First-principles data

According to SevenNet-0 (machine-learned potential), In5NP4 (R3m) (+3% uniaxial strain along [0001]) has a lowest optical phonon at the zone centre (negative if imaginary) of 33.41 cm⁻¹.
According to sX-LDA, ZrSn2S5Se (P3m1) (+0.8% biaxial strain in the (0001) plane) has a calculated smallest direct gap of 1.717 eV, an energy relative to the unstrained cell of 1.382 meV/atom and a mean in-plane stress, positive in tension of 1.283 GPa.
According to PBEsol, NaAuSrSe2 (P2/c) has a formation energy of -1.15 eV/atom.
According to LDA, the sodium molybdenum bromide Na2MoBr6 (R-3) (-3% uniaxial strain along [11-20]) has a density of states within about 0.2 eV of the Fermi level of 0.612 states/eV per atom, a spin polarisation near the Fermi level of 100 % and a largest spin moment on one atom of 1.665 μB.
According to RPA@r2SCAN, SiGe (P63/mmc) has a formation energy of 0.48 eV/atom.
At the HSE06 level, the gadolinium molybdenum oxide Gd3MoO6 (R-3) (remark: doubtful) shows a largest spin moment on one atom of 6.840 μB.
At the PBEsol level, the barium yttrium lutetium oxide Ba2YLuO5 (P1) shows a mean electronic relative permittivity of 4.116 and a long-wavelength refractive index (mean over directions) of 2.029.
At the OFR2 level, the barium tin niobium oxide Ba2SnNbO6 (Fm-3m) (on the lattice of Ba2SnBiO6) shows a density of states within about 0.2 eV of the Fermi level of 0.181 states/eV per atom.
At the r2SCAN level, Hg2Cd3S4Se (R3m) (+2% biaxial strain in the (0001) plane) shows an energy relative to the unstrained cell of 5.839 meV/atom and a mean in-plane stress, positive in tension of 1.760 GPa.
At the MN15-L level, Li3Cl2At (Imm2) shows a calculated smallest direct gap of 3.240 eV.
At the r2SCAN0 level, the yttrium rhodium telluride YRhTe (F-43m) (-1.6% biaxial strain in the (111) plane) shows a calculated band gap of 1.71 eV.
At the PBEsol level, the indium gallium aluminum nitride In3GaAlN5 (R3m) shows a formation energy of -0.31 eV/atom.
According to r2SCAN, HfTi2SSe5 (P3m1) has a density of states within about 0.2 eV of the Fermi level of 0.144 states/eV per atom.
According to r2SCAN+D3(BJ), the francium gold copper telluride FrAu2CuTe2 (C2/m) has a mean electron effective mass of 0.25 m_e.
According to r2SCAN, AlGaPSb (Cc) has a calculated band gap of 1.45 eV.
At the PBEsol level, Sb3AlN3As (Pm) shows a density of states within about 0.2 eV of the Fermi level of 0.253 states/eV per atom.
At the r2SCAN level, TaNbMo3 (I4mm) shows a density of states within about 0.2 eV of the Fermi level of 0.525 states/eV per atom, a Drude plasma energy (mean over directions) of 7.012 eV, a Drude plasma energy (in the basal plane) of 7.328 eV, a Drude plasma energy (along c) of 6.334 eV, a resistivity times mean free path, ρλ (mean over directions) of 8.021 10⁻¹⁶ Ω m² and a resistivity times mean free path, ρλ (in the basal plane) of 7.353 10⁻¹⁶ Ω m².
At the PET-OMat-S (machine-learned potential) level, the barium zinc germanide BaZnGe (P-6m2) shows a shear modulus (Hill average) of 24.46 GPa, a Young's modulus (Hill average) of 60.50 GPa, an elastic constant C11 of 78.47 GPa, an elastic constant C12 of 24.91 GPa, an elastic constant C13 of 18.48 GPa and an elastic constant C33 of 66.39 GPa.
According to r2SCAN, Sc3N2 (R-3m) has a calculated band gap of 0.00 eV.
At the r2SCAN+rVV10 level, the palladium platinum germanide PdPt5Ge3 (Amm2) (remark: doubtful: it includes the strain energy of another functional's geometry) shows a formation energy of -0.42 eV/atom.
At the r2SCAN level, the strontium calcium hafnium oxide SrCaHf2O6 (Imm2) (remark: without LO-TO splitting) shows a highest zone-center phonon frequency of 816 cm-1.
At the SOGGA level, the cesium neodymium sulfide CsNdS2 (P63/mmc) shows a net magnetic moment of 0.75 μB/atom.
At the HSE06+D3(BJ) level, SnTeS4 (P2/m) shows a volume of 22.4 Å³/atom.
At the r2SCAN level, the Ag-Sn compound Ag5Sn (P-62m) (-2% biaxial strain in the (0001) plane) shows a lattice constant a of 5.005 Å, a lattice constant c of 4.918 Å, a density of 10.24 g/cm³, a mean distance to the nearest neighbour of 2.884 Å, a shortest distance from Ag to its first shell of neighbours of 2.878 Å and a longest distance from Ag to its first shell of neighbours of 2.979 Å.